NZr (space group Fm-3m), P bound to the N vacancy, P next to 6 Zr, including the vacancy's formation, P taken from P2 gas, removed N referred to the pure element | PBEsol on rescaled r²SCAN geometries (remark: not checked against measurements) | solution energy E_sol excluding zero-point energy 2.30 eV | solution energy including r2SCAN zero-point energy 2.37 eV
Re (space group P6_3/mmc), substitutional In dopant (In_Re) | optB86b-vdW on r²SCAN geometries (remark: not checked against measurements) | heat of solution of In from bulk indium 1.73 eV